Calculated properties

DFT (PBEsol) predicts that monoclinic BiAgO2 (C2/m, no. 12) has a static k value of 22.9.